| formula | functional | remark | s.d. over sites of ΔE(hydride → OH next to two trapped electrons) for q = -1 [eV] |
|---|---|---|---|
| interstitial H in amorphous In-Nb oxide (In:Nb = 5:1) | HSE06 (relaxed in HSE06) | a learned potential made the glass; not checked against measurements; some of its traps are shallow in r2SCAN, and may ionise in a larger cell | 0.36 |